Calculated properties

the gas-phase dissociative ionization e⁻ + SiHMe(OEt)2 → SiH(OEt)2⁺ + CH3 + 2 e⁻; ωB97M-V//ωB97X-D3(BJ) (remark: not checked against measurements); thermochemical threshold at 0 K: 10.16 eV